We ran r²SCAN+U on Ni2CuCaBa2F14 (space group C2/c) and found that its mean Bader basin volume V_Bader of Ba is 23.2 Å^3, its mean Bader basin volume V_Bader of Ca is 11.2 Å^3, its mean Bader basin volume V_Bader of Cu is 9.0 Å^3, its mean Bader basin volume V_Bader of Ni is 7.0 Å^3 and its mean Bader basin volume V_Bader of F is 13.1 Å^3. We ran r²SCAN on the Mg-Pd-Au compound Mg2PdAu (space group P4/mmm) and found that its mean Bader basin volume V_Bader of Mg is 5.6 Å^3, its mean Bader basin volume V_Bader of Pd is 26.2 Å^3 and its mean Bader basin volume V_Bader of Au is 28.9 Å^3. When Rh3B (space group Imm2) is calculated with r²SCAN, the mean Bader basin volume V_Bader of Rh is 14.2 Å^3 and the mean Bader basin volume V_Bader of B is 6.1 Å^3. We ran r²SCAN+rVV10 on the tin antimonide Sn3Sb4 (space group R-3m) and found that its mean Bader basin volume V_Bader of Sn is 26.6 Å^3 and its mean Bader basin volume V_Bader of Sb is 31.1 Å^3. When the lithium neptunium vanadium sulfide Li3NpV2S6 (space group C2/m) is calculated with r²SCAN, the mean Bader basin volume V_Bader of Li is 3.7 Å^3, the mean Bader basin volume V_Bader of Np is 18.2 Å^3, the mean Bader basin volume V_Bader of V is 10.4 Å^3 and the mean Bader basin volume V_Bader of S is 26.8 Å^3. We ran r²SCAN+rVV10 on C21H14N4 (space group P-1) and found that its mean Bader basin volume V_Bader of C is 9.8 Å^3, its mean Bader basin volume V_Bader of H is 6.6 Å^3 and its mean Bader basin volume V_Bader of N is 22.4 Å^3. When the La-Cu-Sn compound La2Cu2Sn3 (space group Cmcm) is calculated with r²SCAN, the mean Bader basin volume V_Bader of La is 23.9 Å^3, the mean Bader basin volume V_Bader of Cu is 17.0 Å^3 and the mean Bader basin volume V_Bader of Sn is 29.5 Å^3. We ran r²SCAN on lithium yttrium molybdate (LiYMo2O8) (space group P-1) and found that its mean Bader basin volume V_Bader of Li is 3.5 Å^3, its mean Bader basin volume V_Bader of Y is 11.9 Å^3, its mean Bader basin volume V_Bader of Mo is 9.8 Å^3 and its mean Bader basin volume V_Bader of O is 14.9 Å^3. We ran r²SCAN on the potassium copper rhodium chloride K2CuRhCl6 (space group Fm-3m) and found that its mean Bader basin volume V_Bader of K is 21.0 Å^3, its mean Bader basin volume V_Bader of Cu is 11.0 Å^3, its mean Bader basin volume V_Bader of Rh is 13.7 Å^3 and its mean Bader basin volume V_Bader of Cl is 26.6 Å^3. When the Nb-Sn compound NbSn3 (space group Imm2) is calculated with r²SCAN, the mean Bader basin volume V_Bader of Nb is 18.2 Å^3 and the mean Bader basin volume V_Bader of Sn is 25.2 Å^3. When the Nb-Co-Au-Zn compound NbCoAuZn (space group P4mm) is calculated with r²SCAN, the mean Bader basin volume V_Bader of Nb is 14.4 Å^3, the mean Bader basin volume V_Bader of Co is 13.3 Å^3, the mean Bader basin volume V_Bader of Au is 19.8 Å^3 and the mean Bader basin volume V_Bader of Zn is 11.9 Å^3. When SnOF2 (space group P21) is calculated with r²SCAN, the mean Bader basin volume V_Bader of Sn is 9.9 Å^3, the mean Bader basin volume V_Bader of O is 14.1 Å^3 and the mean Bader basin volume V_Bader of F is 13.1 Å^3. We ran r²SCAN+U on Pu2Cl3F (space group C2/m) and found that its mean Bader basin volume V_Bader of Pu is 23.8 Å^3, its mean Bader basin volume V_Bader of Cl is 30.9 Å^3 and its mean Bader basin volume V_Bader of F is 13.0 Å^3. We ran r²SCAN on the calcium silver germanide Ca2AgGe2 (space group P4/mbm) and found that its mean Bader basin volume V_Bader of Ca is 14.5 Å^3, its mean Bader basin volume V_Bader of Ag is 27.7 Å^3 and its mean Bader basin volume V_Bader of Ge is 29.1 Å^3. We ran r²SCAN on the palladium gallium boride Pd8Ga2B (space group C2/m) and found that its mean Bader basin volume V_Bader of Pd is 15.7 Å^3, its mean Bader basin volume V_Bader of Ga is 11.5 Å^3 and its mean Bader basin volume V_Bader of B is 7.2 Å^3. We ran r²SCAN on CaTiF6 (space group C2/m) and found that its mean Bader basin volume V_Bader of Ca is 12.0 Å^3, its mean Bader basin volume V_Bader of Ti is 6.4 Å^3 and its mean Bader basin volume V_Bader of F is 16.9 Å^3. We ran r²SCAN on Ni3Cu2Al3 (space group P-1) and found that its mean Bader basin volume V_Bader of Ni is 15.5 Å^3, its mean Bader basin volume V_Bader of Cu is 14.6 Å^3 and its mean Bader basin volume V_Bader of Al is 6.3 Å^3. We ran r²SCAN on the lithium yttrium titanium sulfide Li3Y2TiS6 (space group C2/m) and found that its mean Bader basin volume V_Bader of Li is 3.8 Å^3, its mean Bader basin volume V_Bader of Y is 13.9 Å^3, its mean Bader basin volume V_Bader of Ti is 10.2 Å^3 and its mean Bader basin volume V_Bader of S is 30.1 Å^3. When the Sr-Rh-Au compound Sr8RhAu2 (space group C2/m) is calculated with r²SCAN, the mean Bader basin volume V_Bader of Sr is 32.8 Å^3, the mean Bader basin volume V_Bader of Rh is 65.2 Å^3 and the mean Bader basin volume V_Bader of Au is 62.9 Å^3. We ran r²SCAN on Zr5Al3 (space group P63/mcm) and found that its mean Bader basin volume V_Bader of Zr is 18.9 Å^3 and its mean Bader basin volume V_Bader of Al is 24.1 Å^3. We ran r²SCAN+rVV10 on the rubidium lithium antimonide Rb2LiSb (space group Cmcm) and found that its mean Bader basin volume V_Bader of Rb is 33.8 Å^3, its mean Bader basin volume V_Bader of Li is 5.2 Å^3 and its mean Bader basin volume V_Bader of Sb is 81.7 Å^3. When CoPtB (space group Fdd2) is calculated with r²SCAN, the mean Bader basin volume V_Bader of Co is 9.8 Å^3, the mean Bader basin volume V_Bader of Pt is 16.2 Å^3 and the mean Bader basin volume V_Bader of B is 6.9 Å^3. We ran r²SCAN on PdBa2O2F2 (space group I4/mmm) and found that its mean Bader basin volume V_Bader of Ba is 22.8 Å^3, its mean Bader basin volume V_Bader of Pd is 19.8 Å^3, its mean Bader basin volume V_Bader of O is 12.6 Å^3 and its mean Bader basin volume V_Bader of F is 15.3 Å^3. We ran r²SCAN on the Mg-Rh-Pd compound Mg4RhPd3 (space group R-3m) and found that its mean Bader basin volume V_Bader of Mg is 5.4 Å^3, its mean Bader basin volume V_Bader of Rh is 26.0 Å^3 and its mean Bader basin volume V_Bader of Pd is 25.0 Å^3. When C6H6N4O (space group P21/c) is calculated with r²SCAN+rVV10, the mean Bader basin volume V_Bader of C is 8.6 Å^3, the mean Bader basin volume V_Bader of H is 4.7 Å^3, the mean Bader basin volume V_Bader of O is 15.9 Å^3 and the mean Bader basin volume V_Bader of N is 18.1 Å^3. We ran r²SCAN on HfZrRh2 (space group Cmcm) and found that its mean Bader basin volume V_Bader of Hf is 12.7 Å^3, its mean Bader basin volume V_Bader of Zr is 14.3 Å^3 and its mean Bader basin volume V_Bader of Rh is 22.1 Å^3. When C13H18N2O4 (space group P-1) is calculated with r²SCAN+rVV10, the mean Bader basin volume V_Bader of C is 9.8 Å^3, the mean Bader basin volume V_Bader of H is 4.9 Å^3, the mean Bader basin volume V_Bader of O is 18.2 Å^3 and the mean Bader basin volume V_Bader of N is 15.9 Å^3. When the calcium zirconium antimonide CaZrSb2 (space group R-3m) is calculated with r²SCAN+rVV10, the mean Bader basin volume V_Bader of Ca is 14.6 Å^3, the mean Bader basin volume V_Bader of Zr is 16.3 Å^3 and the mean Bader basin volume V_Bader of Sb is 40.4 Å^3. We ran r²SCAN+U on CeMoO4Br (space group Pc) and found that its mean Bader basin volume V_Bader of Ce is 18.0 Å^3, its mean Bader basin volume V_Bader of Mo is 9.8 Å^3, its mean Bader basin volume V_Bader of O is 14.1 Å^3 and its mean Bader basin volume V_Bader of Br is 31.0 Å^3. When Cr3Mn2Ga2 (space group R-3m) is calculated with r²SCAN, the mean Bader basin volume V_Bader of Cr is 13.3 Å^3, the mean Bader basin volume V_Bader of Mn is 13.3 Å^3 and the mean Bader basin volume V_Bader of Ga is 16.2 Å^3. We ran r²SCAN on the Co-Ni-Ir compound Co3Ni3Ir (space group P63/m) and found that its mean Bader basin volume V_Bader of Co is 10.1 Å^3, its mean Bader basin volume V_Bader of Ni is 10.8 Å^3 and its mean Bader basin volume V_Bader of Ir is 16.4 Å^3. When DyPdAs (space group Pnma) is calculated with r²SCAN, the mean Bader basin volume V_Bader of Dy is 16.0 Å^3, the mean Bader basin volume V_Bader of Pd is 19.4 Å^3 and the mean Bader basin volume V_Bader of As is 21.9 Å^3.